DFT results

bare NiSi(010), in the setting Pnma, whose b is the shortest axis, surface Ni atom (bonded to 3 Si, and to Si of the adsorbate; 0.1 Å below the adsorbate-free surface's top heavy atom) beside intact adsorbed SiH2, coverage 0.89 per nm² | RPBE ΔSCF on r²SCAN+rVV10 geometries (remark: its lab check passed, but had no case like this; the thin slab distorts; the surface is metastable, as it has a lower form; its calibration, in a metal, may not carry over; at best metastable, as a reacted form is lower; a bond of the surface opens) | binding energy of the Ni 2p3/2 photoemission line (zero at the Fermi level, calibrated using one measured line): 853.02 eV